crystal & symmetry & case & method & remark & result \\
\hline
AgBaSeF & No. 129 & - & r²SCAN0 & - & calculated width of the largest electronic gap close to E_F 3.256 eV; calculated highest occupied to lowest unoccupied eigenvalue gap 3.256 eV \\
AlMnF5 & No. 63 & copper dopant on a manganese site (CuMn), 1 in 6 & DFT-r2SCAN & doubtful: the moment doesn't fit the electron count, so bands are partly filled on this k-mesh & calculated width of the largest electronic gap close to E_F 3.700 eV; calculated highest occupied to lowest unoccupied eigenvalue gap 0.000 eV \\
Ga3In2PSb4 & No. 8 & neutral gallium-site vacancy (VGa) (next to 3 P and 1 Sb), 30-atom cell & DFT-HSE06 & - & calculated width of the largest electronic gap close to E_F 0.656 eV; calculated highest occupied to lowest unoccupied eigenvalue gap 0.000 eV \\
Ag2Na4PSb & No. 38 & silicon dopant on an antimony site (SiSb), 1 in 4 & B1WC & - & calculated width of the largest electronic gap close to E_F 0.274 eV; calculated highest occupied to lowest unoccupied eigenvalue gap 0.000 eV; net spin magnetic moment per cell 0.988 μB; largest single-site spin moment (m_max) 0.168 μB \\
ZnTiSiO5 & Cc & - & B3PW91 & - & calculated width of the largest electronic gap close to E_F 5.123 eV; calculated highest occupied to lowest unoccupied eigenvalue gap 5.123 eV \\
TlGdS2 & No. 166 & neutral sulfur-site vacancy (VS), 28-atom cell & DFT-r2SCAN & - & calculated width of the largest electronic gap close to E_F 1.002 eV; calculated highest occupied to lowest unoccupied eigenvalue gap 0.502 eV \\
Pt2SnS4Se2 & No. 156 & neutral sulfur-site vacancy (VS) (site 4 of 4), 36-atom cell & r²SCAN+D3(BJ) & - & calculated width of the largest electronic gap close to E_F 0.340 eV; calculated highest occupied to lowest unoccupied eigenvalue gap 0.340 eV \\
Y2C3N6 & No. 12 & ruthenium dopant on an yttrium site (RuY), 1 in 6 & AM05 & doubtful & calculated width of the largest electronic gap close to E_F 0.747 eV \\